We ran DFT (PBEsol) on Li2AuSn2 (No. 141) (structure optimized with r2SCAN) and found that its Fermi velocity averaged over the Fermi surface is 8.18 ×10⁵ m/s. When Heusler ScNi2Sn (Fm-3m) (r2SCAN structure) is calculated with r2SCAN + spin-orbit coupling, the Fermi velocity averaged over the Fermi surface is 4.17 ×10⁵ m/s. We ran HSE06 hybrid DFT on BaPd2As2 (No. 139) (structure optimized with r2SCAN) and found that its Fermi velocity averaged over the Fermi surface is 7.87 ×10⁵ m/s. We ran r2SCAN meta-GGA on L21 Ni2CuSn (structure optimized with r2SCAN) (remark: the lattice has imaginary phonons at 295 K in one or more functionals) and found that its Fermi velocity averaged over the Fermi surface is 6.83 ×10⁵ m/s. When L12 LuPt3 (structure optimized with r2SCAN) is calculated with HSE06 hybrid DFT, the Fermi velocity averaged over the Fermi surface is 6.48 ×10⁵ m/s. When Sr3Rh8B6 (Fmmm) (r2SCAN structure, axes a < b < c) is calculated with r2SCAN meta-GGA, the Fermi velocity averaged over the Fermi surface is 4.85 ×10⁵ m/s. We ran DFT (PBEsol) on W2N (No. 141) (structure optimized with r2SCAN) (remark: the lattice has imaginary phonons at 295 K in one or more functionals) and found that its Fermi velocity averaged over the Fermi surface is 5.32 ×10⁵ m/s. We ran r2SCAN meta-GGA on Ni4Au2Si7 (No. 12) (r2SCAN-relaxed structure, b < c < a) and found that its Fermi velocity averaged over the Fermi surface is 8.41 ×10⁵ m/s. When CrB-type YSi (No. 63) (crystal structure from r2SCAN, cell edges c, a, b in order of increasing length) is calculated with HSE06 hybrid DFT, the Fermi velocity averaged over the Fermi surface is 5.98 ×10⁵ m/s. We ran r2SCAN + spin-orbit coupling on L12 Al3Lu (structure optimized with r2SCAN) and found that its Fermi velocity averaged over the Fermi surface is 10.4 ×10⁵ m/s. When Pb2Bi2Te5 (P-3m1) (r2SCAN structure) is calculated with LAK (remark: without dispersion, so weakly bound layers or chains may lie too far apart; its Fermi surface is small, so slight doping could change this greatly; it has a gap, or nearly one, in some functional, so may be no metal), the Fermi velocity averaged over the Fermi surface is 4.03 ×10⁵ m/s. When LuNiSi2 (No. 63) (r²SCAN meta-GGA geometry, axes labelled b, c, a from longest to shortest) is calculated with DFT (PBEsol), the Fermi velocity averaged over the Fermi surface is 6.59 ×10⁵ m/s.